First-principles data

Formula  Space group  System  Theory  Remark  Result
CHOH* → CH* + OH* on Mo(110)  -  -  harmonic transition-state theory on RPBE//rev-vdW-DF2  -  log10 of the forward rate constant in s⁻¹ (200 °C) 11.8; log10 of the forward rate constant in s⁻¹ (300 °C) 12.1; log10 of the forward rate constant in s⁻¹ (400 °C) 12.3; log10 of the backward rate constant in s⁻¹ (300 °C, per site at unit coverages) -6.6
bare monoclinic-phase ZrO₂ (-111) substrate  -  Cl atom (bonded to 2 Zr of the surface; one of 2 alike) of the adsorbed product of the step HfCl3* → HfCl2* + Cl* (earlier: HfCl4 dissociates at its bond to Cl), areal coverage of 0.75 per square nanometer  PBEsol ΔSCF on r2SCAN+rVV10 geometries  not checked against measurements; the product may have lower forms  core-level Cl 2p3/2 binding-energy shift (relative to Cl bonded to Hf in gaseous HfCl4) -2.90 eV
oxygen vacancy near the a-SiO₂/a-InGaZnO₄ interface (model 2)  -  1.8 Å into the amorphous SiO2 from interface 1, total charge 0, reaction: Si-Si + NH3 → Si-NH2 + H-Si  r2SCAN+rVV10  one path at one site in one model; may include a change elsewhere in the stack; not checked against measurements  reaction energy (final less initial state) -2.14 eV
α-quartz SiO2  P3221  Ge on Si's site next to P on Si's site, charge +1, atom: P with 4 O at 1.53 to 1.54 Å, part of the defect  PBEsol ΔSCF on r2SCAN geometries  such values missed their lab check, which had only other elements  core-level P 2p binding-energy shift (relative to P on Si's site at charge +1) -0.15 eV
2H-molybdenum(IV) sulfide  -  defect pair of interstitial H and Nb replacing Mo (Hᵢ–Nb_Mo), 2H polytype, at the measured lattice, charge 0, Cs symmetry, local vibrational mode: the highest of 3, mainly a stretch of S-H  r²SCAN  the structure may be metastable in r2SCAN  isotope shift of the harmonic wavenumber (D in place of the defect's H) -701.9 cm-1; harmonic H/D wavenumber ratio (D in place of the defect's H) 1.392; isotope shift of the harmonic wavenumber (³⁴S in place of ³²S at an S 1.36 Å from the defect's H) -2.2 cm-1
a-SiCN:H with 21 at.% H (modeled as Si₄₆N₃₂C₂₆H₂₈)  -  reaction Si-C + HF → Si-F + H-C of one molecule with one Si-C bond, local environment of one typical 1.91 Å bond: 2 N and 2 C around the attacked Si, 4 Si around the leaving C, whose remaining bonds make 98°, 118° and 137° with that bond  r2SCAN+rVV10  not checked against measurements; the glass is a bond-switching model; this glass's gap and easiest reactions may be those of defects  energy of the molecule beside the bond before it reacts (relative to the free gas and the empty glass) 0.20 eV
amorphous oxide with a metal composition of In:Ga:Zn = 3:1:1  -  In atom (bonded to 6 O at 2.09 to 2.57 Å), quenched structure 3, no defects  r²SCAN  such values missed their lab check, which had only other elements; a learned potential made the glass  quadrupole coupling C_Q of ¹¹⁵In 99 MHz; field-gradient asymmetry η 0.84
Si(001)–SiO₂ interface  -  Si dangling bond (backed by three Si, a model of the Pb1 centre) with added Cl (charge 0; at the interface; nearest its centre are Cl at 1.0 Å, Si at 1.0 Å and Si at 2.7 Å) in a stack  PBEsol on HSE06 geometries  atoms' shifts narrowly missed their lab check; one small model of the interface  initial-state O 1s binding-energy shift caused by the defect (one atom 4.3 Å from the defect's centre) -0.03 eV; initial-state Si 2p binding-energy shift caused by the defect (one atom 4.4 Å from the defect's centre) -0.04 eV; initial-state Si 2p binding-energy shift caused by the defect (one atom 4.5 Å from the defect's centre) 0.03 eV
gas-phase dissociative electron attachment e⁻ + V(NEtMe)4 → V(NEtMe)3⁻ + NEtMe  -  -  r2SCAN-D4//ωB97X-D3(BJ)  not checked against measurements  thermochemical threshold energy at 0 K 2.47 eV
CH3NCH adsorbed on Si-terminated TiSi(210) (axes b < c < a)  -  -  optB88-vdW//rev-vdW-DF2  the same calculation in rev-vdW-DF2 missed its lab check  formation energy (against CH4(g), NH3(g) and H2(g)) 1.82 eV
(3 NH₂ + NH₃)/GaN(0001) with one adsorbate atop every surface Ga  -  band of the torsion of NH2 bonded to Ga (the 3rd highest in wavenumber of 4 such; 3 modes per cell), cell covering 1.0 square nanometres  PBEsol  not checked against measurements; the slab has an unscreened polarization field  infrared intensity (per cell, field normal to the surface) 1.0 km/mol
surface reaction SiH_ad → H_ad + Si_ad on Ru(0001) in the presence of 11.8 preadsorbed F per nm²  -  1.02 nm² of surface per periodic cell  optB88-vdW//rev-vdW-DF2  not checked against measurements; an adsorbed state may be short-lived  reaction energy (each species adsorbed separately) 0.39 eV